Computed values

Crystal, Space group, Method, Result
Ba2AgP, R3m, r2SCAN+rVV10, mean Bader basin volume (Ba) 31.2 Å³; mean Bader basin volume (Ag) 46.4 Å³; mean Bader basin volume (P) 41.4 Å³
Cs3H2I, P-3m1, r2SCAN+rVV10, distance to the next valence band 0.36 eV
L10 MnPd, P4/mmm, r2SCAN, plasma frequency 2.79 eV; rms Fermi velocity 6.17 ×10⁵ m/s; resistivity times mean free path 41.3 ×10⁻¹⁶ Ω m²; lowest plasma frequency 2.54 eV; highest plasma frequency 2.90 eV; resistivity times mean free path along best axis 37.9 ×10⁻¹⁶ Ω m²
Sr3SF3, R-3, r2SCAN, electron mass (in the ab plane) 1.6 m_e; electron mass (along c) 2.0 m_e
CeUH2Cl4, P-6m2, r2SCAN+rVV10, mean Bader charge (Ce) 1.96 e; mean Bader charge (U) 2.01 e; mean Bader charge (H) -0.58 e; mean Bader charge (Cl) -0.70 e
Nb2Mn3Pd, Ama2, r2SCAN, "electrons per atom (filled shells, Nb 4d) 4.4; band centre from the Fermi level (filled shells, Nb 4d) -1.82 eV; electrons per atom (filled shells, Mn 3d) 5.6; band centre from the Fermi level (filled shells, Mn 3d) -2.93 eV; electrons per atom (filled shells, Pd 4d) 9.2; band centre from the Fermi level (filled shells, Pd 4d) -4.12 eV"
SrAg2PdF6, P21/c, r2SCAN, electron mass (at 3° from the normal to the bc plane) 5.8 m_e; electron mass (along b) 20 m_e; electron mass (at 3° from c) 27 m_e
CmTa2O7, C2/m, r2SCAN, volume 12.2 Å³ per atom